Relaxed structures from a DFT study of SiH2I adsorbed on Si-terminated C54-TiSi2(111) precovered with 3.9 (Cp) per nm²

They can include metastable forms and reference structures, such as a clean host or a free molecule. Learned potentials proposed many of the starting structures, and made any amorphous part.

A slab (C35H37ISi65Ti32), relaxed in rev-vdW-DF2 with the first 40 atoms held:
170
Lattice="13.9682 0 0 -5.9337 13.0041 0 0 0 25" pbc="T T F"
Si 10.981 0.555 6
Si 1.509 2.181 6
Si 6.006 3.806 6
Si 10.502 5.432 6
Si 1.03 7.057 6
Si 5.526 8.683 6
Si -3.946 10.308 6
Si 0.551 11.934 6
Si 8.08 1.548 6.934
Si -1.392 3.174 6.934
Si 3.104 4.799 6.934
Si 7.601 6.425 6.934
Si -1.871 8.05 6.934
Si 2.625 9.676 6.934
Si 7.122 11.301 6.934
Si -2.35 12.927 6.934
Ti 13.449 0.798 7.256
Ti 3.977 2.423 7.256
Ti 8.473 4.049 7.256
Ti -0.999 5.674 7.256
Ti 3.498 7.3 7.256
Ti 7.994 8.925 7.256
Ti -1.478 10.551 7.256
Ti 3.019 12.176 7.256
Ti 6.051 0.165 8.19
Ti 10.548 1.791 8.19
Ti 1.076 3.416 8.19
Ti 5.572 5.042 8.19
Ti 10.068 6.667 8.19
Ti 0.597 8.293 8.19
Ti 5.093 9.918 8.19
Ti -4.379 11.544 8.19
Si 1.948 1.04 8.512
Si 6.445 2.666 8.512
Si 10.941 4.291 8.512
Si 1.469 5.917 8.512
Si 5.965 7.542 8.512
Si -3.506 9.168 8.512
Si 0.99 10.793 8.512
Si 5.486 12.419 8.512
Si 8.487 0.453 9.446
Si -1.453 6.954 9.443
Si 3.018 8.601 9.447
Si 7.526 10.194 9.442
Si -1.944 11.854 9.449
Si 13.011 2.082 9.455
Si 3.508 3.716 9.456
Si 8.025 5.339 9.466
Si 8.844 2.901 9.717
Si -0.62 4.539 9.725
Si 3.862 6.169 9.729
Si 8.369 7.787 9.744
Si -1.116 9.409 9.717
Si 7.878 12.657 9.726
Si 4.347 1.31 9.764
Si 3.384 11.059 9.75
Si -3.989 10.436 10.546
Si 10.959 0.691 10.55
Si 1.451 2.301 10.624
Si 5.904 3.907 10.569
Si 10.45 5.545 10.573
Si 0.935 7.17 10.591
Si 5.445 8.757 10.558
Si 0.478 12.056 10.55
Ti 6.843 1.52 11.147
Ti -3.119 8.021 11.123
Ti 5.858 11.237 11.119
Ti 11.334 3.167 11.153
Ti 1.835 4.793 11.152
Ti 6.363 6.388 11.229
Ti 1.351 9.653 11.156
Ti -3.614 12.915 11.169
Ti 13.399 0.889 11.914
Ti 8.508 4.127 11.867
Ti -1.095 5.746 11.883
Ti 3.371 7.373 11.896
Ti 7.94 8.966 11.949
Ti -1.561 10.602 11.904
Ti 2.944 12.226 12.024
Ti 3.895 2.497 12.058
Si 4.802 0.117 12.223
Si 9.312 1.748 12.207
Si -0.148 3.389 12.246
Si 4.256 5.038 12.224
Si 8.86 6.601 12.243
Si -0.657 8.215 12.245
Si 3.817 9.843 12.197
Si 8.304 11.507 12.187
Si 11.096 0.135 12.875
Si 6.324 3.684 12.926
Si -3.861 10.003 12.902
Si 5.608 8.435 13.022
Si 0.594 11.561 12.965
Si 10.67 5.139 13.134
Si 1.589 1.884 13.216
Si 1.15 6.857 13.155
H 13.169 1.163 14.004
H 3.66 2.411 14.004
H -1.484 10.407 13.985
C -2.563 10.355 14.342
C 12.278 0.566 14.362
Si 4.927 3.145 14.631
H 8.378 0.341 14.652
C 2.247 12.277 14.72
H -2.965 12.535 14.731
H 0.474 5.272 14.809
H 7.396 11.607 14.831
H -2.602 8.164 14.943
C 3.182 11.259 14.932
H 4.26 11.397 14.923
C 0.909 11.691 14.934
H 10.921 2.296 14.965
C 0.948 6.246 15.034
C 5.952 8.758 14.981
H 8.261 4.501 15.129
C 10.416 5.253 15.098
H 10.22 6.343 15.071
H 8.072 9.589 15.061
C -3.02 11.52 15.114
H 0.837 0.65 15.218
C 11.372 1.347 15.244
C 1.302 1.654 15.199
C 7.404 8.745 15.211
C -2.828 9.19 15.224
H 5.392 9.68 15.168
C 6.711 12.382 15.167
H -0.574 2.983 15.262
H 4.373 4.32 15.339
C 2.493 10.065 15.315
C 1.138 10.327 15.349
H 0.076 12.285 15.319
H 3.041 5.463 15.369
H 4.426 7.171 15.491
C 5.469 7.474 15.487
H 2.953 9.102 15.531
C 9.248 4.478 15.59
H 0.354 9.616 15.592
C 0.399 2.74 15.685
C 2.238 6.094 15.737
H -0.856 7.46 15.723
C 7.74 7.523 15.752
C 6.555 6.731 15.901
C 0.157 7.123 15.924
C 11.505 4.912 16.045
H -1.461 5.326 16.01
H 8.736 7.208 16.048
H 3.28 1.02 16.143
C 2.455 1.726 16.125
H 6.524 5.716 16.297
C -3.533 11.085 16.308
C 11.197 0.652 16.407
C -3.413 9.648 16.376
C 6.06 12.453 16.368
I 6.081 1.917 16.501
C 0.988 3.377 16.735
C 9.625 3.769 16.692
C 2.211 6.819 16.892
C 2.262 2.746 17.013
C 11.02 4.046 16.979
C 0.913 7.453 17.012
H -3.98 11.717 17.076
H 10.551 0.949 17.232
H -3.759 9.03 17.204
H 6.116 11.71 17.163
H 8.985 3.098 17.263
H 0.58 4.227 17.281
H 3.024 6.913 17.613
H 2.947 3.035 17.81
H 11.592 3.61 17.798
H 0.607 8.105 17.829

A slab (C35H37ISi65Ti32), relaxed in rev-vdW-DF2 with the first 40 atoms held:
170
Lattice="13.9682 0 0 -5.9337 13.0041 0 0 0 25" pbc="T T F"
Si 10.981 0.555 6
Si 1.509 2.181 6
Si 6.006 3.806 6
Si 10.502 5.432 6
Si 1.03 7.057 6
Si 5.526 8.683 6
Si -3.946 10.308 6
Si 0.551 11.934 6
Si 8.08 1.548 6.934
Si -1.392 3.174 6.934
Si 3.104 4.799 6.934
Si 7.601 6.425 6.934
Si -1.871 8.05 6.934
Si 2.625 9.676 6.934
Si 7.122 11.301 6.934
Si -2.35 12.927 6.934
Ti 13.449 0.798 7.256
Ti 3.977 2.423 7.256
Ti 8.473 4.049 7.256
Ti -0.999 5.674 7.256
Ti 3.498 7.3 7.256
Ti 7.994 8.925 7.256
Ti -1.478 10.551 7.256
Ti 3.019 12.176 7.256
Ti 6.051 0.165 8.19
Ti 10.548 1.791 8.19
Ti 1.076 3.416 8.19
Ti 5.572 5.042 8.19
Ti 10.068 6.667 8.19
Ti 0.597 8.293 8.19
Ti 5.093 9.918 8.19
Ti -4.379 11.544 8.19
Si 1.948 1.04 8.512
Si 6.445 2.666 8.512
Si 10.941 4.291 8.512
Si 1.469 5.917 8.512
Si 5.965 7.542 8.512
Si -3.506 9.168 8.512
Si 0.99 10.793 8.512
Si 5.486 12.419 8.512
Si 8.485 0.448 9.444
Si 7.541 10.198 9.441
Si -1.955 11.844 9.45
Si 13.007 2.081 9.458
Si 3.508 3.713 9.453
Si 8.036 5.333 9.459
Si -1.452 6.951 9.458
Si 3.034 8.591 9.453
Si 8.841 2.898 9.72
Si -0.623 4.533 9.731
Si 3.873 6.164 9.73
Si 8.372 7.785 9.732
Si -1.113 9.41 9.722
Si 7.888 12.656 9.722
Si 4.35 1.299 9.764
Si 3.385 11.052 9.759
Si 10.953 0.696 10.54
Si 1.455 2.29 10.625
Si 5.906 3.9 10.566
Si 10.441 5.558 10.576
Si 0.933 7.173 10.589
Si 5.461 8.764 10.591
Si -4.039 10.41 10.583
Si 0.488 12.044 10.571
Ti 6.842 1.512 11.135
Ti 1.833 4.792 11.141
Ti 5.868 11.257 11.096
Ti 11.33 3.171 11.165
Ti 6.358 6.369 11.175
Ti -3.11 8.026 11.175
Ti 1.381 9.64 11.173
Ti -3.604 12.892 11.174
Ti 13.391 0.871 11.906
Ti 8.493 4.136 11.868
Ti -1.091 5.739 11.895
Ti 3.395 7.368 11.896
Ti 7.88 8.991 11.898
Ti -1.639 10.598 11.88
Ti 2.931 12.198 12.039
Ti 3.908 2.474 12.055
Si 9.288 1.747 12.215
Si 4.259 5.027 12.218
Si 8.831 6.633 12.236
Si 8.339 11.472 12.23
Si 4.822 0.082 12.258
Si -0.134 3.371 12.257
Si -0.651 8.235 12.274
Si 3.91 9.815 12.252
Si 11.076 0.158 12.859
Si 6.307 3.64 12.92
Si 0.559 11.478 12.983
Si 10.641 5.187 13.134
Si 1.144 6.838 13.133
Si -3.846 10.048 13.144
Si 1.604 1.788 13.185
Si 5.68 8.337 13.161
H 13.213 1.083 13.97
H 3.592 2.387 13.957
C 12.267 0.571 14.332
Si 4.915 3.02 14.62
H 8.295 0.265 14.666
C 2.225 12.19 14.694
H 0.713 5.202 14.819
C 3.225 11.221 14.843
H 4.293 11.42 14.835
H 7.121 11.482 14.794
H 11.118 2.445 14.926
C 0.929 11.52 14.936
H 6.563 5.795 14.951
C 1.147 6.201 15.021
H -2.361 7.973 15.024
H 0.791 0.536 15.148
C 1.358 1.484 15.144
C 10.341 5.298 15.09
H 3.325 5.588 15.066
H 10.068 6.373 15.093
H 4.484 7.47 15.126
C 5.528 7.812 15.071
H 9.057 8.881 15.05
C -4.018 9.527 15.053
C 11.475 1.46 15.217
H 8.229 4.425 15.159
C 2.614 9.977 15.204
C 6.597 12.366 15.153
C 1.251 10.156 15.279
H -0.35 3.006 15.352
H 4.382 4.161 15.397
C 6.542 6.788 15.395
C -2.737 8.903 15.446
H 3.13 9.039 15.381
H 0.077 12.047 15.372
H 0.518 9.385 15.489
C 9.224 4.458 15.599
C 2.52 6.117 15.566
C 0.619 2.653 15.706
H 3.303 0.595 15.89
C 5.879 8.963 15.934
C -4.096 10.756 15.87
H -4.938 11.444 15.875
C 2.569 1.392 15.982
C 11.46 5.011 16.022
H -1.517 5.448 15.957
C 0.408 6.977 16.042
H -0.641 7.249 15.98
H 5.317 9.89 15.985
C 7.418 7.306 16.309
C 11.277 0.819 16.407
I 6.173 1.762 16.392
C -2.114 9.716 16.354
C 6.006 12.541 16.373
C 7.007 8.655 16.641
C -2.954 10.863 16.615
C 1.352 3.194 16.719
C 9.647 3.787 16.706
H 8.276 6.788 16.738
C 2.578 6.778 16.758
H -1.147 9.541 16.822
C 2.554 2.406 16.902
C 11.032 4.132 16.97
C 1.261 7.305 17.057
H 10.704 1.202 17.249
H 6.001 11.817 17.188
H 9.04 3.103 17.3
H 1.089 4.078 17.3
H 7.528 9.31 17.34
H -2.715 11.67 17.306
H 3.463 6.903 17.383
H 3.317 2.599 17.655
H 11.635 3.734 17.786
H 1.007 7.886 17.943

A slab (C35H37ISi65Ti32), relaxed in rev-vdW-DF2 with the first 40 atoms held:
170
Lattice="13.9682 0 0 -5.9337 13.0041 0 0 0 25" pbc="T T F"
Si 10.981 0.555 6
Si 1.509 2.181 6
Si 6.006 3.806 6
Si 10.502 5.432 6
Si 1.03 7.057 6
Si 5.526 8.683 6
Si -3.946 10.308 6
Si 0.551 11.934 6
Si 8.08 1.548 6.934
Si -1.392 3.174 6.934
Si 3.104 4.799 6.934
Si 7.601 6.425 6.934
Si -1.871 8.05 6.934
Si 2.625 9.676 6.934
Si 7.122 11.301 6.934
Si -2.35 12.927 6.934
Ti 13.449 0.798 7.256
Ti 3.977 2.423 7.256
Ti 8.473 4.049 7.256
Ti -0.999 5.674 7.256
Ti 3.498 7.3 7.256
Ti 7.994 8.925 7.256
Ti -1.478 10.551 7.256
Ti 3.019 12.176 7.256
Ti 6.051 0.165 8.19
Ti 10.548 1.791 8.19
Ti 1.076 3.416 8.19
Ti 5.572 5.042 8.19
Ti 10.068 6.667 8.19
Ti 0.597 8.293 8.19
Ti 5.093 9.918 8.19
Ti -4.379 11.544 8.19
Si 1.948 1.04 8.512
Si 6.445 2.666 8.512
Si 10.941 4.291 8.512
Si 1.469 5.917 8.512
Si 5.965 7.542 8.512
Si -3.506 9.168 8.512
Si 0.99 10.793 8.512
Si 5.486 12.419 8.512
Si 8.49 0.445 9.446
Si -1.449 6.95 9.444
Si 7.527 10.187 9.435
Si 13.011 2.079 9.459
Si 3.507 3.717 9.454
Si 8.032 5.334 9.459
Si 3.029 8.593 9.453
Si -1.95 11.852 9.451
Si 8.842 2.895 9.718
Si -0.62 4.535 9.728
Si 3.875 6.169 9.733
Si 8.364 7.79 9.724
Si -1.118 9.41 9.721
Si 7.881 12.652 9.722
Si 4.346 1.308 9.765
Si 3.387 11.047 9.76
Si 10.96 0.696 10.549
Si 1.451 2.3 10.626
Si 5.905 3.904 10.566
Si 10.444 5.538 10.567
Si 0.942 7.171 10.583
Si 5.447 8.755 10.603
Si -3.995 10.423 10.581
Si 0.482 12.041 10.556
Ti 6.84 1.507 11.137
Ti -3.12 8.006 11.121
Ti 5.856 11.252 11.083
Ti 11.331 3.171 11.16
Ti 1.838 4.794 11.157
Ti 6.359 6.371 11.174
Ti 1.372 9.643 11.177
Ti -3.616 12.913 11.165
Ti 13.403 0.882 11.915
Ti 8.5 4.125 11.867
Ti -1.097 5.741 11.884
Ti 3.385 7.363 11.904
Ti 7.863 8.974 11.904
Ti -1.597 10.59 11.916
Ti 2.95 12.199 12.033
Ti 3.901 2.487 12.067
Si 4.798 0.1 12.223
Si 9.306 1.739 12.206
Si 4.276 5.031 12.229
Si 8.825 6.616 12.21
Si -0.66 8.216 12.235
Si 8.311 11.494 12.185
Si -0.145 3.385 12.251
Si 3.909 9.807 12.261
Si 11.099 0.125 12.871
Si 6.324 3.616 12.919
Si -3.92 9.9 12.947
Si 0.579 11.527 12.968
Si 10.645 5.211 13.132
Si 1.136 6.862 13.138
Si 1.594 1.866 13.217
Si 5.676 8.319 13.182
H 13.205 1.131 13.979
H 3.657 2.402 14.012
H -1.512 10.432 13.975
C 12.287 0.573 14.342
C -2.582 10.293 14.339
H 8.325 0.363 14.622
Si 4.944 3.095 14.652
C 2.21 12.297 14.705
H 0.549 5.306 14.847
H -3.134 12.427 14.796
H 11.015 2.378 14.913
H -2.441 8.091 14.884
C 3.16 11.296 14.931
H 4.236 11.445 14.914
H 7.305 11.56 14.851
C 0.88 11.695 14.931
H 6.515 5.789 15.046
C 1.051 6.276 15.031
H 8.243 4.46 15.146
C 10.34 5.363 15.088
H 3.172 5.499 15.14
H 10.055 6.434 15.054
C 5.46 7.793 15.095
H 0.808 0.656 15.235
C 11.431 1.42 15.214
C 1.312 1.641 15.202
H 4.415 7.467 15.169
C -2.744 9.089 15.192
C -3.104 11.402 15.152
C 6.687 12.395 15.177
H -0.512 3.038 15.264
C 2.487 10.098 15.332
H 0.039 12.283 15.309
H 4.418 4.28 15.364
C 6.521 6.822 15.388
C 1.13 10.341 15.368
C 9.238 4.501 15.586
C 2.402 6.105 15.606
H 2.962 9.147 15.562
H 0.354 9.625 15.625
C 0.457 2.769 15.68
C 5.877 9.027 15.787
H 5.303 9.946 15.815
H -0.671 7.487 15.921
C 11.463 5.088 16.016
H -1.527 5.555 15.963
C 0.353 7.137 16.013
H 3.275 0.944 16.133
C 2.477 1.681 16.115
C 7.505 7.45 16.109
C 7.111 8.816 16.346
C -3.561 10.899 16.342
C 11.258 0.774 16.404
C -3.339 9.472 16.366
C 6.068 12.541 16.388
I 6.103 1.882 16.525
H 8.427 6.991 16.462
C 1.086 3.402 16.71
C 9.678 3.808 16.674
C 2.488 6.796 16.779
C 11.057 4.173 16.942
H 7.705 9.558 16.879
C 2.334 2.724 16.986
C 1.21 7.43 17.035
H -4.037 11.477 17.134
H 10.649 1.126 17.235
H 9.089 3.095 17.249
H 0.719 4.279 17.244
H -3.615 8.806 17.183
H 6.105 11.826 17.21
H 3.368 6.872 17.418
H 11.671 3.762 17.743
H 3.04 3.001 17.77
H 0.984 8.059 17.896

A slab (C35H37ISi65Ti32), relaxed in rev-vdW-DF2 with the first 40 atoms held:
170
Lattice="13.9682 0 0 -5.9337 13.0041 0 0 0 25" pbc="T T F"
Si 10.981 0.555 6
Si 1.509 2.181 6
Si 6.006 3.806 6
Si 10.502 5.432 6
Si 1.03 7.057 6
Si 5.526 8.683 6
Si -3.946 10.308 6
Si 0.551 11.934 6
Si 8.08 1.548 6.934
Si -1.392 3.174 6.934
Si 3.104 4.799 6.934
Si 7.601 6.425 6.934
Si -1.871 8.05 6.934
Si 2.625 9.676 6.934
Si 7.122 11.301 6.934
Si -2.35 12.927 6.934
Ti 13.449 0.798 7.256
Ti 3.977 2.423 7.256
Ti 8.473 4.049 7.256
Ti -0.999 5.674 7.256
Ti 3.498 7.3 7.256
Ti 7.994 8.925 7.256
Ti -1.478 10.551 7.256
Ti 3.019 12.176 7.256
Ti 6.051 0.165 8.19
Ti 10.548 1.791 8.19
Ti 1.076 3.416 8.19
Ti 5.572 5.042 8.19
Ti 10.068 6.667 8.19
Ti 0.597 8.293 8.19
Ti 5.093 9.918 8.19
Ti -4.379 11.544 8.19
Si 1.948 1.04 8.512
Si 6.445 2.666 8.512
Si 10.941 4.291 8.512
Si 1.469 5.917 8.512
Si 5.965 7.542 8.512
Si -3.506 9.168 8.512
Si 0.99 10.793 8.512
Si 5.486 12.419 8.512
Si 8.49 0.446 9.446
Si -1.449 6.95 9.444
Si 7.527 10.187 9.435
Si 13.01 2.079 9.459
Si 3.507 3.717 9.454
Si 8.031 5.334 9.46
Si 3.029 8.593 9.453
Si -1.95 11.851 9.451
Si 8.842 2.895 9.718
Si -0.62 4.535 9.728
Si 3.874 6.168 9.733
Si 8.364 7.79 9.724
Si -1.119 9.41 9.721
Si 7.881 12.651 9.722
Si 4.346 1.307 9.765
Si 3.387 11.047 9.76
Si 10.961 0.696 10.55
Si 1.451 2.3 10.626
Si 5.905 3.903 10.566
Si 10.444 5.539 10.568
Si 0.942 7.171 10.583
Si 5.447 8.755 10.603
Si -3.996 10.423 10.581
Si 0.482 12.042 10.557
Ti 6.839 1.507 11.138
Ti -3.12 8.006 11.12
Ti 5.856 11.251 11.084
Ti 11.331 3.171 11.159
Ti 1.838 4.794 11.156
Ti 6.358 6.371 11.176
Ti 1.371 9.643 11.176
Ti -3.616 12.912 11.165
Ti 13.402 0.882 11.914
Ti 8.5 4.125 11.867
Ti -1.098 5.741 11.884
Ti 3.384 7.364 11.903
Ti 7.863 8.973 11.904
Ti -1.597 10.589 11.916
Ti 2.949 12.198 12.034
Ti 3.9 2.486 12.065
Si 4.797 0.1 12.224
Si 9.306 1.739 12.205
Si -0.145 3.385 12.25
Si 4.273 5.031 12.23
Si 8.827 6.615 12.212
Si -0.658 8.215 12.235
Si 8.309 11.494 12.186
Si 3.908 9.807 12.261
Si 11.098 0.124 12.871
Si 6.322 3.621 12.92
Si -3.922 9.902 12.946
Si 0.578 11.525 12.968
Si 10.646 5.206 13.134
Si 1.137 6.856 13.137
Si 1.594 1.864 13.216
Si 5.673 8.318 13.181
H 13.2 1.142 13.978
H 3.654 2.395 14.006
H -1.513 10.43 13.974
C 12.284 0.581 14.341
C -2.582 10.286 14.339
H 8.316 0.364 14.622
Si 4.936 3.096 14.647
C 2.205 12.298 14.706
H 0.582 5.293 14.848
H -3.136 12.416 14.812
H 11.003 2.383 14.904
H -2.439 8.081 14.866
C 3.158 11.3 14.932
H 4.234 11.453 14.916
H 7.308 11.574 14.857
C 0.877 11.692 14.932
C 1.061 6.275 15.032
H 8.235 4.477 15.144
C 10.344 5.353 15.09
H 6.491 5.791 15.065
H 10.071 6.428 15.06
C 5.456 7.805 15.098
H 0.807 0.654 15.233
C 11.422 1.427 15.208
C 1.312 1.638 15.201
H 3.195 5.539 15.174
H 4.409 7.49 15.178
C -2.74 9.076 15.184
C -3.103 11.389 15.162
C 6.685 12.407 15.18
H -0.51 3.037 15.266
C 2.489 10.1 15.334
H 0.033 12.277 15.309
H 4.399 4.276 15.359
C 6.51 6.827 15.395
C 1.13 10.339 15.368
C 9.229 4.506 15.586
C 2.407 6.132 15.627
H 2.967 9.152 15.566
H 0.358 9.619 15.625
C 0.46 2.768 15.68
C 5.888 9.042 15.775
H 5.323 9.967 15.798
H -0.696 7.455 15.893
C 11.46 5.065 16.022
H -1.522 5.517 15.969
C 0.333 7.123 16.002
H 3.276 0.938 16.129
C 2.479 1.676 16.112
C 7.503 7.454 16.105
C 7.124 8.825 16.33
C -3.554 10.877 16.35
C 11.245 0.781 16.399
C -3.331 9.45 16.363
C 6.061 12.552 16.388
I 6.099 1.884 16.518
H 8.423 6.989 16.456
C 1.092 3.399 16.71
C 9.657 3.811 16.678
C 2.461 6.825 16.8
C 11.039 4.159 16.949
H 7.728 9.566 16.852
C 2.34 2.719 16.983
C 1.168 7.434 17.036
H -4.028 11.449 17.148
H 10.631 1.132 17.227
H 0.727 4.276 17.244
H -3.604 8.778 17.176
H 6.097 11.838 17.212
H 9.056 3.108 17.254
H 3.33 6.917 17.453
H 3.047 2.995 17.765
H 11.646 3.743 17.753
H 0.916 8.059 17.893
